DFT results

| Formula | System | Method | Remark | Result |
|---|---|---|---|---|
| bare (0001) surface of α-Al$_2$O$_3$ | ordered monolayer of the carboxylic acid C9H18O2 (R-COOH → RCOO* + H*, R = octyl, H* on a surface anion), 1-molecule cell, 2.56 molecules/nm² | BEEF-vdW on rev-vdW-DF2 geometries | this kind of calculation missed its lab check; such changes were mostly too negative | coating-induced vacuum level shift without band bending -1.17 eV |
| pristine anatase TiO$_2$(101) | ordered monolayer of the sulfonic acid C8H18O3S (R-SO3H → RSO3* + H*, R = octyl, H* on a surface anion), 1-molecule cell, 2.58 molecules/nm² | BEEF-vdW on rev-vdW-DF2 geometries | this kind of calculation missed its lab check; such changes were mostly too negative | coating-induced vacuum level shift without band bending -0.13 eV |
| (001) face of bare monoclinic HfO$_2$ | ordered monolayer of the phosphonic acid C4H11O3P (R-PO(OH)2 → RPO3H* + H*, R = butyl, H* on a surface anion), 1-molecule cell, 3.79 molecules/nm² | BEEF-vdW on rev-vdW-DF2 geometries | this kind of calculation missed its lab check; such changes were mostly too negative; includes a rearrangement of the surface | coating-induced vacuum level shift without band bending -1.53 eV |
| Cu(100) (clean surface) | ordered monolayer of the phosphonic acid C6H7O3P (R-PO(OH)2 → RPO3* + H2, R = phenyl), 2-molecule cell, 3.94 molecules/nm² | optB88-vdW on rev-vdW-DF2 geometries | this kind of calculation missed its lab check; such changes were mostly too negative; noisy by about 0.05 eV | Φ$_{coated}$ − Φ$_{uncoated}$ -0.18 eV |
| pristine (100) face of TiN | ordered monolayer of the phosphonic acid C10H6F17O3P (R-PO(OH)2 → RPO3H* + ½ H2, R = 1H,1H,2H,2H-perfluorodecyl), 2-molecule cell, 3.74 molecules/nm² | rev-vdW-DF2 | this kind of calculation missed its lab check; such changes were mostly too negative | Φ$_{coated}$ − Φ$_{uncoated}$ 1.65 eV |
| (001) face of bare monoclinic WO$_3$ | ordered monolayer of the amine C12H27N (R-NH2 → RNH2*, R = dodecyl), 2-molecule cell, 3.69 molecules/nm² | rev-vdW-DF2 | this kind of calculation missed its lab check; such changes were mostly too negative | coating-induced vacuum level shift without band bending -1.99 eV |
| bare Ru(0001) | ordered monolayer of the thiol C7H8S (R-SH → RS* + ½ H2, R = benzyl), 4.54 molecules per nm², 2 per cell | r2SCAN+rVV10 on rev-vdW-DF2 geometries | this kind of calculation missed its lab check; such changes were mostly too negative | Φ$_{coated}$ − Φ$_{uncoated}$ -1.78 eV |
| W(110) (clean surface) | ordered monolayer of the phosphonic acid C12H11O3P (R-PO(OH)2 → RPO3H* + ½ H2, R = biphenyl-4-yl), 1-molecule cell, 3.54 molecules/nm² | optB88-vdW on rev-vdW-DF2 geometries | this kind of calculation missed its lab check; such changes were mostly too negative; noisy by about 0.05 eV | Φ$_{coated}$ − Φ$_{uncoated}$ -2.14 eV |
| pristine (111) face of Cu$_2$O | ordered monolayer of the carboxylic acid C12H24O3 (R-COOH → RCOO* + H*, R = 11-hydroxyundecyl, H* on a surface anion), 3-molecule cell, 4.84 molecules/nm² | BEEF-vdW on rev-vdW-DF2 geometries | this kind of calculation missed its lab check; such changes were mostly too negative; a non-stoichiometric surface may be more stable; not every molecule is bonded to the surface; protons moved, so the layer isn't quite the equation's product; includes a rearrangement of the surface | coating-induced vacuum level shift without band bending -0.89 eV |
| bare Mo(110) | ordered monolayer of the amine C10H6F17N (R-NH2 → RNH2*, R = 1H,1H,2H,2H-perfluorodecyl), 2.38 molecules per nm², 1 per cell | optB88-vdW on rev-vdW-DF2 geometries | this kind of calculation missed its lab check; such changes were mostly too negative; noisy by about 0.05 eV | Φ$_{coated}$ − Φ$_{uncoated}$ -1.08 eV |
| Ta(110) (clean surface) | ordered monolayer of the phosphonic acid C18H39O3P (R-PO(OH)2 → RPO3H* + ½ H2, R = octadecyl), 2-molecule cell, 5.21 molecules/nm² | r2SCAN+rVV10 on rev-vdW-DF2 geometries | this kind of calculation missed its lab check; such changes were mostly too negative | Φ$_{coated}$ − Φ$_{uncoated}$ -3.09 eV |
| silanol-terminated (101) alpha-cristobalite SiO$_2$ with 4.9 Q³ Si-OH sites per nm² | ordered monolayer of the silanetriol C11H27NO3Si (O-H* + R-Si(OH)3 → O-Si(OH)2R* + H2O, R = 11-aminoundecyl), 2-molecule cell, 4.9 molecules/nm² | BEEF-vdW on rev-vdW-DF2 geometries | this kind of calculation missed its lab check; such changes were mostly too negative; the silanes aren't cross-linked | coating-induced vacuum level shift without band bending -0.53 eV |